Computed values

Compound & Symmetry & Case & Method & N(E) within ~0.4 eV of EF [states/eV per atom] & E_strained − E_unstrained [meV/atom] & avg. in-plane stress (+ = tension) [GPa] \\
\hline
HfRu2IrO8 & Pmmm, #47 & +4.5% biaxial strain in the (100) plane & PBE & 0.675 & 49.49 & 14.58 \\